- Er₃V₂C₆ (space group No. 176): GGA-PBE ΔEf -0.36 eV atom⁻¹
- CuGaO₂ (space group No. 166), on the lattice of CuInO2: HSE theoretical band-gap energy 1.23 eV [expt.: unstrained CuGaO2 (delafossite): optical gap 3.6 eV (direct absorption edge)]